{"formula": "La3OsSi2", "sg": "Pnma", "xc": "anisotropic Eliashberg theory in r2SCAN", "r2SCAN superconducting critical temperature from the anisotropic Eliashberg equations [K]": 10.9}
{"formula": "Cu2 In2 S3 Se1", "sg": "C2", "xc": "HSE06 hybrid DFT", "calculated min. direct gap [eV]": 1.12, "measured": "CuInS1.5Se0.5 (alloy, I-42d): band gap 1.3 eV (film, spray pyrolysis)"}
{"formula": "Ba1 Ca3 O12 Ti4", "sg": "P4/mmm", "xc": "r2SCANh", "calculated SOC-corrected band gap [eV]": 3.06, "density ρ [g/cm^3]": 4.56, "decomposition energy ΔEd (compound minus competing phases) [meV/atom]": 53}
{"formula": "P2 Pd2 Sr1", "sg": "I4/mmm", "xc": "r2SCAN meta-GGA", "ΔHf [eV/atom]": -0.91}